DFT results

* Al(acac) adsorbed on Al-terminated θ-CuAl2(001), acac: acetylacetonate: rev-vdW-DF2 (remark: the surface itself rearranges) shortest bond from adsorbate Al to surface Al 2.65 Å, shortest bond from adsorbate C to surface Al 2.11 Å, shortest bond from adsorbate O to surface Al 1.86 Å, longest C-C bond length within the adsorbate 1.52 Å, longest Al-O bond length within the adsorbate 1.90 Å, longest C-O bond length within the adsorbate 1.51 Å
* Al(acac)(CH3) adsorbed on Al-terminated RuAl(100), acac: acetylacetonate: rev-vdW-DF2 shortest bond from adsorbate Al to surface Al 2.63 Å, shortest bond from adsorbate Al to surface Ru 2.73 Å, shortest bond from adsorbate O to surface Al 1.86 Å, shortest bond from adsorbate C to surface Al 2.20 Å, Al-C bond length within the adsorbate 1.97 Å, longest C-C bond length within the adsorbate 1.52 Å
* Al(CH3CH(CH2)CH3)(MeCp) adsorbed on Al/Sc-terminated Al3Sc(111): rev-vdW-DF2 (remark: some starts fell apart, so it may be short-lived) shortest bond from adsorbate Al to surface Al 2.63 Å, shortest bond from adsorbate Al to surface Sc 2.83 Å, shortest bond from adsorbate C to surface Sc 2.71 Å, longest Al-C bond length within the adsorbate 2.08 Å, longest C-C bond length within the adsorbate 1.54 Å
* AlH(N(CH3)2)2 adsorbed on Al-terminated Al3Ta(110): rev-vdW-DF2 shortest bond from adsorbate Al to surface Al 2.60 Å, shortest bond from adsorbate Al to surface Ta 2.68 Å, shortest bond from adsorbate N to surface Al 2.10 Å, shortest bond from adsorbate H to surface Al 1.79 Å, longest Al-N bond length within the adsorbate 1.97 Å, C-N bond length within the adsorbate 1.48 Å
* Al(N(CH3)2)2(CH3) adsorbed on Al-terminated Al3Ti(110): rev-vdW-DF2 shortest bond from adsorbate Al to surface Al 2.88 Å, shortest bond from adsorbate Al to surface Ti 2.95 Å, shortest bond from adsorbate N to surface Al 2.01 Å, Al-C bond length within the adsorbate 1.99 Å, Al-N bond length within the adsorbate 2.04 Å, C-N bond length within the adsorbate 1.48 Å
* AlH2(CH3CH(CH3)O) adsorbed on Al-terminated γ-TiAl(110): rev-vdW-DF2 (remark: some starts fell apart, so it may be short-lived) shortest bond from adsorbate Al to surface Al 2.66 Å, shortest bond from adsorbate Al to surface Ti 2.83 Å, shortest bond from adsorbate O to surface Al 1.87 Å, shortest bond from adsorbate H to surface Al 1.75 Å, C-C bond length within the adsorbate 1.52 Å, Al-O bond length within the adsorbate 1.86 Å